Relaxed structures from a DFT study of AlH(CH3)2 adsorbed on Al/Ni-terminated NiAl(110) precovered with 7.5 CH3 per nm²

They can include metastable forms and reference structures, such as a clean host or a free molecule. Learned potentials proposed many of the starting structures, and made any amorphous part.

A slab (Al33C9H28Ni32), relaxed in rev-vdW-DF2 with the first 32 atoms held:
102
Lattice="9.9787 0 0 -3.3262 9.408 0 0 0 25" pbc="T T F"
Ni 0 0 6
Al 2.495 0 6
Ni 4.989 0 6
Al 7.484 0 6
Al -0.832 2.352 6
Ni 1.663 2.352 6
Al 4.158 2.352 6
Ni 6.652 2.352 6
Ni -1.663 4.704 6
Al 0.832 4.704 6
Ni 3.326 4.704 6
Al 5.821 4.704 6
Al -2.495 7.056 6
Ni 0 7.056 6
Al 2.495 7.056 6
Ni 4.989 7.056 6
Al 0.832 1.176 8.037
Ni 3.326 1.176 8.037
Al 5.821 1.176 8.037
Ni 8.316 1.176 8.037
Ni 0 3.528 8.037
Al 2.495 3.528 8.037
Ni 4.989 3.528 8.037
Al 7.484 3.528 8.037
Al -0.832 5.88 8.037
Ni 1.663 5.88 8.037
Al 4.158 5.88 8.037
Ni 6.653 5.88 8.037
Ni -1.663 8.232 8.037
Al 0.832 8.232 8.037
Ni 3.326 8.232 8.037
Al 5.821 8.232 8.037
Ni 1.71 2.345 10.043
Al -0.818 2.369 10.004
Al 4.176 2.362 10.046
Al 0.879 4.699 9.98
Ni -0.033 7.005 10.02
Al -0.847 9.402 9.967
Ni 4.952 0.025 10.059
Ni 6.636 2.34 10.095
Ni -1.617 4.691 10.099
Al 5.84 4.734 10.081
Al 2.52 7.049 10.084
Al 7.45 7.053 10.054
Al 4.132 9.4 10.072
Ni 6.573 9.372 10.09
Ni 3.393 4.74 10.17
Ni 4.988 7.07 10.367
Ni 8.387 1.259 11.927
Ni 0.125 3.594 11.914
Ni -1.622 8.337 11.918
Ni 3.256 1.097 11.987
Al 0.823 1.181 11.985
Ni 5.019 3.512 12.046
Ni 1.567 5.815 11.982
Ni 6.713 5.897 12.024
Al 0.796 8.147 11.986
Ni 3.265 8.287 12.01
Al 2.554 3.474 12.065
Al 7.476 3.507 12.095
Al -0.884 5.931 12.14
Al 5.729 1.171 12.184
Al 5.861 8.282 12.447
Al 4.156 5.889 12.459
H 3.711 1.242 13.453
C 1.35 4.389 13.632
C 6.163 0.002 13.849
H 8.474 1.409 13.84
C 8.252 2.5 13.76
H 1.484 5.46 13.932
C -2.023 5.787 13.893
H 3.267 8.374 13.861
H 6.839 5.849 13.969
C 5.142 3.234 14.057
H 0.41 4.079 14.105
Al 2.442 0.147 14.166
H -0.86 2.969 14.229
H 2.132 3.853 14.211
H 5.53 2.27 14.417
H 7.395 2.657 14.431
H 8.24 4.878 14.439
H 1.894 9.32 14.398
H 6.873 0.558 14.472
H 4.123 3.284 14.46
H 5.731 4.026 14.541
C 3.958 6.011 14.49
H -1.667 6.658 14.452
C 5.976 8.515 14.471
H 9.623 0.119 14.742
H 3.298 6.824 14.824
H 3.551 5.086 14.912
H 6.704 7.822 14.918
H 4.938 6.166 14.962
H 0.627 7.423 14.951
H 5.019 8.336 14.975
H 0.762 2.066 15.113
C 1.581 1.417 15.445
C 0.005 8.225 15.376
H 2.387 2.073 15.823
H -0.784 7.748 15.984
H 0.629 8.795 16.087
H 1.208 0.836 16.305

A slab (Al33C9H28Ni32), relaxed in rev-vdW-DF2 with the first 32 atoms held:
102
Lattice="9.9787 0 0 -3.3262 9.408 0 0 0 25" pbc="T T F"
Ni 0 0 6
Al 2.495 0 6
Ni 4.989 0 6
Al 7.484 0 6
Al -0.832 2.352 6
Ni 1.663 2.352 6
Al 4.158 2.352 6
Ni 6.652 2.352 6
Ni -1.663 4.704 6
Al 0.832 4.704 6
Ni 3.326 4.704 6
Al 5.821 4.704 6
Al -2.495 7.056 6
Ni 0 7.056 6
Al 2.495 7.056 6
Ni 4.989 7.056 6
Al 0.832 1.176 8.037
Ni 3.326 1.176 8.037
Al 5.821 1.176 8.037
Ni 8.316 1.176 8.037
Ni 0 3.528 8.037
Al 2.495 3.528 8.037
Ni 4.989 3.528 8.037
Al 7.484 3.528 8.037
Al -0.832 5.88 8.037
Ni 1.663 5.88 8.037
Al 4.158 5.88 8.037
Ni 6.653 5.88 8.037
Ni -1.663 8.232 8.037
Al 0.832 8.232 8.037
Ni 3.326 8.232 8.037
Al 5.821 8.232 8.037
Al 2.497 0.016 10.004
Al -0.831 2.355 9.96
Al 5.816 4.711 9.955
Al 2.488 7.062 9.957
Ni 4.984 0.027 10.126
Al 7.472 -0.001 10.102
Al 4.141 2.343 10.102
Ni 6.609 2.315 10.091
Ni 1.685 2.37 10.141
Ni -1.643 4.743 10.074
Al 0.828 4.703 10.107
Ni 3.295 4.67 10.105
Ni -0.015 7.045 10.072
Al -2.498 7.067 10.093
Ni 5 7.093 10.09
Ni 6.626 9.393 10.074
Ni 8.423 1.23 11.922
Ni -0.018 3.396 11.939
Ni 5.091 3.587 11.917
Ni 6.642 5.783 11.921
Ni 1.773 5.967 11.921
Ni 3.29 8.096 11.929
Al 7.513 3.509 11.954
Al 4.213 5.844 11.998
Al 0.806 8.221 12.045
Ni -1.597 8.3 11.976
Al 0.855 1.117 12.05
Ni 3.298 1.112 12.076
Al 5.832 1.161 12.326
Al -0.828 5.887 12.293
Al 5.853 8.223 12.347
Al 2.498 3.525 12.368
H 3.522 1.443 13.565
C 8.629 2.74 13.567
C 5.383 4.992 13.615
C 2.068 7.368 13.569
H 8.598 1.696 13.936
H -0.397 3.18 13.931
H 5.326 3.939 13.967
H 6.352 5.401 13.969
H 1.969 6.348 13.985
H 3.014 7.794 13.966
H 7.842 3.262 14.147
H 1.28 7.939 14.102
H 4.621 5.524 14.214
Al 2.396 0.148 14.266
C 6.069 1.112 14.349
C -0.834 5.777 14.328
C 2.492 3.856 14.387
C 5.68 8.103 14.378
H 7.009 0.663 14.696
H 2.739 4.876 14.71
H -1.716 5.247 14.719
H 0.06 5.278 14.732
H -0.865 6.792 14.74
H 4.818 7.516 14.726
H 5.247 0.529 14.78
H 5.997 2.123 14.785
H 1.51 3.619 14.816
H 6.587 7.641 14.8
H 5.586 9.105 14.814
H 3.227 3.182 14.853
H 0.242 1.722 15.055
C 1.055 1.092 15.416
H 0.845 8.036 15.851
C 0.009 8.745 15.858
H 0.611 0.308 16.048
H 1.684 1.716 16.073
H 3.664 0.222 16.433
H -0.799 8.28 16.449

A slab (Al33C9H28Ni32), relaxed in rev-vdW-DF2 with the first 32 atoms held:
102
Lattice="9.9787 0 0 -3.3262 9.408 0 0 0 25" pbc="T T F"
Ni 0 0 6
Al 2.495 0 6
Ni 4.989 0 6
Al 7.484 0 6
Al -0.832 2.352 6
Ni 1.663 2.352 6
Al 4.158 2.352 6
Ni 6.652 2.352 6
Ni -1.663 4.704 6
Al 0.832 4.704 6
Ni 3.326 4.704 6
Al 5.821 4.704 6
Al -2.495 7.056 6
Ni 0 7.056 6
Al 2.495 7.056 6
Ni 4.989 7.056 6
Al 0.832 1.176 8.037
Ni 3.326 1.176 8.037
Al 5.821 1.176 8.037
Ni 8.316 1.176 8.037
Ni 0 3.528 8.037
Al 2.495 3.528 8.037
Ni 4.989 3.528 8.037
Al 7.484 3.528 8.037
Al -0.832 5.88 8.037
Ni 1.663 5.88 8.037
Al 4.158 5.88 8.037
Ni 6.653 5.88 8.037
Ni -1.663 8.232 8.037
Al 0.832 8.232 8.037
Ni 3.326 8.232 8.037
Al 5.821 8.232 8.037
Al 2.503 0.021 9.99
Al -0.826 2.354 9.957
Al 5.814 4.709 9.963
Al 2.491 7.059 9.966
Ni 5.011 0.041 10.115
Ni 6.616 2.321 10.096
Ni 1.696 2.388 10.126
Al 4.15 2.357 10.094
Ni -1.653 4.739 10.079
Al 0.832 4.7 10.099
Ni 3.322 4.698 10.131
Ni -0.021 7.021 10.058
Ni 4.983 7.053 10.116
Al 7.468 7.053 10.096
Al 4.156 9.398 10.099
Ni 6.623 9.38 10.065
Ni 8.441 1.225 11.915
Ni -0.016 3.403 11.94
Ni 5.077 3.608 11.931
Ni 6.6 5.77 11.939
Ni 1.678 6 11.925
Ni 3.226 8.156 11.938
Ni -1.611 8.306 11.946
Al 0.871 1.12 12.018
Al 7.527 3.498 11.958
Al 0.759 8.254 11.983
Ni 3.303 1.146 12.059
Al 4.155 5.878 12.131
Al 5.83 1.168 12.323
Al 2.486 3.533 12.349
Al -0.847 5.894 12.314
Al 5.848 8.224 12.324
H 3.536 1.477 13.549
C 8.686 2.688 13.572
C 2.792 6.859 13.599
C 5.517 4.889 13.664
H 8.678 1.636 13.92
H 5.511 3.814 13.948
H 1.761 6.537 13.865
H 2.848 7.927 13.91
H -0.352 3.139 13.956
H 6.508 5.283 13.972
Al 2.518 0.064 14.22
H 7.879 3.172 14.157
C 6.132 1.091 14.333
C -0.952 5.785 14.348
H 3.424 6.328 14.322
C 2.389 3.762 14.366
H 4.811 5.352 14.365
C 5.759 8.11 14.353
H 7.074 0.622 14.646
H 1.678 3.017 14.737
H 2.051 4.734 14.74
H -1.551 4.944 14.72
H -1.418 6.702 14.727
H 4.9 7.551 14.742
H 6.67 7.63 14.741
H 5.314 0.499 14.753
H 6.076 2.085 14.808
H 3.362 3.525 14.825
H 0.04 5.699 14.814
H 5.71 9.114 14.79
H 0.351 1.455 15.23
H 1.176 7.89 15.322
C 1.218 0.851 15.521
C 0.32 8.522 15.578
H 0.846 0.008 16.124
H 1.843 1.468 16.189
H -0.375 7.909 16.173
H 0.684 9.319 16.251

A slab (Al33C9H28Ni32), relaxed in rev-vdW-DF2 with the first 32 atoms held:
102
Lattice="9.9787 0 0 -3.3262 9.408 0 0 0 25" pbc="T T F"
Ni 0 0 6
Al 2.495 0 6
Ni 4.989 0 6
Al 7.484 0 6
Al -0.832 2.352 6
Ni 1.663 2.352 6
Al 4.158 2.352 6
Ni 6.652 2.352 6
Ni -1.663 4.704 6
Al 0.832 4.704 6
Ni 3.326 4.704 6
Al 5.821 4.704 6
Al -2.495 7.056 6
Ni 0 7.056 6
Al 2.495 7.056 6
Ni 4.989 7.056 6
Al 0.832 1.176 8.037
Ni 3.326 1.176 8.037
Al 5.821 1.176 8.037
Ni 8.316 1.176 8.037
Ni 0 3.528 8.037
Al 2.495 3.528 8.037
Ni 4.989 3.528 8.037
Al 7.484 3.528 8.037
Al -0.832 5.88 8.037
Ni 1.663 5.88 8.037
Al 4.158 5.88 8.037
Ni 6.653 5.88 8.037
Ni -1.663 8.232 8.037
Al 0.832 8.232 8.037
Ni 3.326 8.232 8.037
Al 5.821 8.232 8.037
Al 7.498 0.012 9.984
Al -0.813 2.342 10.034
Al 4.149 2.381 10.047
Al 5.793 4.691 10.001
Al -2.486 7.079 9.986
Al 2.495 7.069 10.002
Ni 1.645 9.399 10.033
Ni 0 0.013 10.055
Al 2.481 0.005 10.068
Ni 6.673 2.34 10.061
Ni 8.309 4.675 10.101
Ni -0.038 7.04 10.099
Ni 4.958 7.033 10.083
Ni 1.707 2.409 10.215
Al 0.836 4.705 10.153
Ni 3.312 4.731 10.296
Ni 6.666 5.934 11.802
Ni 3.37 8.346 11.88
Ni 3.364 1.209 12.018
Al 5.761 1.164 12.05
Ni 5.005 3.572 11.953
Ni 1.767 6.085 11.97
Al 5.825 8.249 12.04
Al 0.883 1.107 12.085
Ni 8.273 1.097 12.086
Ni -0.139 3.367 12.077
Al 7.378 3.519 12.11
Ni -1.736 8.133 12.078
Al 0.759 8.273 12.074
Al -0.843 5.809 12.166
Al 2.46 3.582 12.428
Al 4.224 5.957 12.357
H 8.783 2.324 12.978
C 1.582 7.338 13.755
C 4.24 1.03 13.862
H 5.125 3.637 13.893
C 6.242 3.652 13.851
C -0.554 4.787 13.944
H 1.897 6.282 13.915
H -0.034 3.805 14.04
H 5.316 0.978 14.142
C -1.87 7.917 14.084
H 2.394 7.941 14.177
C 4.65 6.372 14.321
H 3.817 0.154 14.374
Al 8.282 0.593 14.423
H 3.873 1.92 14.377
H 6.505 4.579 14.373
H 0.688 7.479 14.386
H 6.558 2.798 14.471
C 2.457 3.731 14.466
H -1.505 4.676 14.48
H 0.088 5.462 14.525
H 5.734 6.443 14.504
H -1.585 6.931 14.472
H 7.104 8.113 14.487
H -1.208 8.672 14.536
H 4.214 7.335 14.627
H 0.882 1.15 14.835
H 1.923 2.874 14.902
H 3.475 3.724 14.881
H 1.976 4.637 14.855
H 4.251 5.61 15.008
C -0.055 1.117 15.411
H 2.67 9.208 15.713
H -0.229 2.133 15.814
C 6.962 0.287 15.881
H 0.11 0.453 16.275
H 6.758 1.26 16.364
H 4.187 9.095 16.627

A slab (Al33C9H28Ni32), relaxed in rev-vdW-DF2 with the first 32 atoms held:
102
Lattice="9.9787 0 0 -3.3262 9.408 0 0 0 25" pbc="T T F"
Ni 0 0 6
Al 2.495 0 6
Ni 4.989 0 6
Al 7.484 0 6
Al -0.832 2.352 6
Ni 1.663 2.352 6
Al 4.158 2.352 6
Ni 6.652 2.352 6
Ni -1.663 4.704 6
Al 0.832 4.704 6
Ni 3.326 4.704 6
Al 5.821 4.704 6
Al -2.495 7.056 6
Ni 0 7.056 6
Al 2.495 7.056 6
Ni 4.989 7.056 6
Al 0.832 1.176 8.037
Ni 3.326 1.176 8.037
Al 5.821 1.176 8.037
Ni 8.316 1.176 8.037
Ni 0 3.528 8.037
Al 2.495 3.528 8.037
Ni 4.989 3.528 8.037
Al 7.484 3.528 8.037
Al -0.832 5.88 8.037
Ni 1.663 5.88 8.037
Al 4.158 5.88 8.037
Ni 6.653 5.88 8.037
Ni -1.663 8.232 8.037
Al 0.832 8.232 8.037
Ni 3.326 8.232 8.037
Al 5.821 8.232 8.037
Al 2.506 0.013 9.999
Ni 1.663 2.342 10.016
Al 9.142 2.342 10.009
Al 0.838 4.694 9.958
Al -2.472 7.041 9.997
Al 4.168 2.334 10.065
Ni 6.624 2.369 10.075
Ni -1.645 4.672 10.081
Ni 3.362 4.73 10.07
Al 5.832 4.713 10.068
Ni 0.055 7.076 10.141
Al 2.526 7.056 10.077
Al 4.131 9.384 10.064
Ni 6.619 9.38 10.081
Ni 5.053 7.079 10.176
Ni 1.618 9.361 10.195
Ni -1.654 8.273 11.822
Ni 8.354 1.195 11.946
Ni 0.033 3.523 11.891
Ni 1.58 5.752 11.893
Ni 3.252 1.129 12.014
Al 2.531 3.5 12.004
Ni 6.71 5.94 11.95
Ni 3.351 8.216 12.038
Al 0.836 1.197 12.084
Al 5.85 1.164 12.118
Al 7.481 3.488 12.142
Ni 4.96 3.566 12.057
Al -0.862 5.888 12.063
Al 4.204 5.876 12.18
Al 0.829 8.197 12.435
Al 5.885 8.334 12.459
C 1.259 4.308 13.561
C -1.943 6.029 13.813
C 2.305 1.278 13.858
H 7.478 3.501 13.853
H 0.283 3.854 13.857
H 1.208 5.346 13.936
H 6.944 5.816 13.917
C 3.623 6.906 13.878
H 3.367 7.99 13.99
C 4.733 3.92 14.051
H 1.284 1.609 14.152
H 1.992 3.802 14.216
Al 8.038 1.91 14.323
H -1.78 6.993 14.297
H 2.44 0.321 14.361
H 2.964 2.009 14.352
H 3.848 4.434 14.449
H -1.458 5.235 14.406
H 2.799 6.372 14.355
H 4.73 2.906 14.469
H 5.611 4.434 14.466
H 4.521 6.775 14.494
C 0.664 7.932 14.457
C 6.171 8.48 14.483
H 5.487 1.064 14.727
H -2.934 9.097 14.735
H 0.922 6.927 14.815
H -0.353 8.119 14.825
H 5.291 8.959 14.939
H 6.3 7.522 15.006
H 1.327 8.638 14.976
C 6.433 1.183 15.279
H 0.393 2.591 15.614
H 6.663 0.2 15.723
C -0.664 2.358 15.789
H 6.23 1.876 16.115
H -1.1 3.229 16.312
H 9.285 1.516 16.501

A slab (Al33C9H28Ni32), relaxed in rev-vdW-DF2 with the first 32 atoms held:
102
Lattice="9.9787 0 0 -3.3262 9.408 0 0 0 25" pbc="T T F"
Ni 0 0 6
Al 2.495 0 6
Ni 4.989 0 6
Al 7.484 0 6
Al -0.832 2.352 6
Ni 1.663 2.352 6
Al 4.158 2.352 6
Ni 6.652 2.352 6
Ni -1.663 4.704 6
Al 0.832 4.704 6
Ni 3.326 4.704 6
Al 5.821 4.704 6
Al -2.495 7.056 6
Ni 0 7.056 6
Al 2.495 7.056 6
Ni 4.989 7.056 6
Al 0.832 1.176 8.037
Ni 3.326 1.176 8.037
Al 5.821 1.176 8.037
Ni 8.316 1.176 8.037
Ni 0 3.528 8.037
Al 2.495 3.528 8.037
Ni 4.989 3.528 8.037
Al 7.484 3.528 8.037
Al -0.832 5.88 8.037
Ni 1.663 5.88 8.037
Al 4.158 5.88 8.037
Ni 6.653 5.88 8.037
Ni -1.663 8.232 8.037
Al 0.832 8.232 8.037
Ni 3.326 8.232 8.037
Al 5.821 8.232 8.037
Al 2.513 0.001 9.981
Al -0.811 2.32 9.98
Ni 6.678 2.343 10.009
Al 5.823 4.687 9.979
Al 2.53 7.05 9.979
Ni 1.683 9.394 10.012
Al 4.169 2.346 10.07
Ni 1.696 2.365 10.114
Ni -1.632 4.696 10.115
Al 0.844 4.691 10.139
Ni 3.321 4.665 10.112
Al -2.467 7.034 10.145
Ni 0.011 7.022 10.114
Ni 5.041 7.068 10.12
Al 4.186 9.391 10.074
Ni 6.661 9.36 10.122
Al 0.814 1.188 12.036
Ni 3.32 1.157 11.97
Ni 8.305 1.218 11.979
Ni -0.123 3.408 11.959
Al 7.435 3.497 12.022
Ni 4.998 3.554 11.973
Ni 6.54 5.744 11.964
Al 4.133 5.9 12.027
Ni 1.732 6.032 11.955
Ni 3.284 8.234 11.977
Al 0.845 8.283 12.007
Ni -1.571 8.368 11.96
Al 5.839 1.171 12.05
Al 2.488 3.53 12.339
Al -0.819 5.863 12.283
Al 5.873 8.199 12.346
C -0.353 1.992 13.673
C 6.302 4.29 13.679
C 2.998 6.738 13.668
C -0.217 9.07 13.732
H 3.205 0.739 14.003
H 8.655 1.578 14.026
H -0.299 3.038 14.037
H 5.326 3.882 14.019
H 2.03 6.342 14.036
H 3.067 7.795 14.012
H 6.372 5.332 14.053
H -1.182 8.68 14.107
H 0.593 8.504 14.242
H 0.415 1.45 14.264
H 7.056 3.721 14.262
C -0.855 5.879 14.323
H 3.768 6.201 14.261
C 2.407 3.606 14.379
C 5.893 8.191 14.395
H 1.563 4.212 14.743
H -1.004 4.871 14.74
H 0.087 6.257 14.746
H -1.668 6.515 14.708
H 2.303 2.602 14.821
H 3.33 4.039 14.797
H 5.808 7.174 14.809
H 6.815 8.627 14.811
H 5.048 8.78 14.789
H 5.834 0.915 15.13
H 4.957 2.349 15.721
C 5.258 1.323 15.982
Al 3.735 0.161 16.454
H 2.266 0.779 16.632
H 1.64 7.275 16.572
H 5.966 1.391 16.827
H -0.064 7.073 17.057
C 0.799 7.754 17.099
H 1.101 7.823 18.16

A slab (Al32C7H21Ni32), relaxed in rev-vdW-DF2 with the first 32 atoms held:
92
Lattice="9.9787 0 0 -3.3262 9.408 0 0 0 25" pbc="T T F"
Ni 0 0 6
Al 2.495 0 6
Ni 4.989 0 6
Al 7.484 0 6
Al -0.832 2.352 6
Ni 1.663 2.352 6
Al 4.158 2.352 6
Ni 6.652 2.352 6
Ni -1.663 4.704 6
Al 0.832 4.704 6
Ni 3.326 4.704 6
Al 5.821 4.704 6
Al -2.495 7.056 6
Ni 0 7.056 6
Al 2.495 7.056 6
Ni 4.989 7.056 6
Al 0.832 1.176 8.037
Ni 3.326 1.176 8.037
Al 5.821 1.176 8.037
Ni 8.316 1.176 8.037
Ni 0 3.528 8.037
Al 2.495 3.528 8.037
Ni 4.989 3.528 8.037
Al 7.484 3.528 8.037
Al -0.832 5.88 8.037
Ni 1.663 5.88 8.037
Al 4.158 5.88 8.037
Ni 6.653 5.88 8.037
Ni -1.663 8.232 8.037
Al 0.832 8.232 8.037
Ni 3.326 8.232 8.037
Al 5.821 8.232 8.037
Al 2.49 0.004 9.969
Al 9.14 2.357 9.971
Al 5.803 4.716 9.963
Al 2.482 7.066 9.974
Ni 5.004 0.016 10.079
Al 7.474 0.011 10.119
Ni 6.619 2.339 10.09
Ni 1.659 2.39 10.074
Al 4.152 2.369 10.078
Ni -1.662 4.739 10.091
Al 0.818 4.71 10.12
Ni 3.286 4.689 10.104
Ni -0.01 7.037 10.079
Ni 4.99 7.099 10.103
Al 7.466 7.055 10.078
Ni 6.615 9.399 10.074
Ni 3.302 1.106 11.891
Ni 5.074 3.591 11.932
Ni 6.622 5.777 11.932
Ni -1.604 8.279 11.891
Al 0.909 1.121 12.035
Ni 8.424 1.25 11.954
Ni -0.034 3.4 11.954
Al 7.512 3.507 12.002
Al 4.189 5.859 12.013
Ni 1.753 5.964 11.955
Ni 3.278 8.121 11.955
Al 0.805 8.251 12.076
Al 5.817 1.174 12.299
Al 2.482 3.503 12.331
Al -0.831 5.883 12.299
Al 5.842 8.252 12.33
C 8.645 2.703 13.655
C 5.323 5.061 13.658
C 2.038 7.378 13.661
H 8.575 1.661 14.029
H -0.375 3.117 14.031
H 5.253 4.014 14.015
H 6.293 5.465 14.011
H 1.98 6.329 14.018
H 3.008 7.785 14.019
H 7.862 3.255 14.216
H 4.558 5.611 14.246
H 1.269 7.921 14.249
C 5.758 1.177 14.343
C -0.853 5.937 14.343
C 2.512 3.414 14.372
C 5.939 8.26 14.372
H 4.776 0.824 14.696
H 3.349 2.791 14.721
H -0.865 6.98 14.696
H 6.763 7.622 14.726
H 6.139 9.278 14.743
H 6.535 0.524 14.77
H 5.905 2.185 14.761
H 1.586 2.954 14.753
H 2.605 4.406 14.843
H -1.744 5.445 14.762
H 0.031 5.437 14.769
H 5.008 7.912 14.847
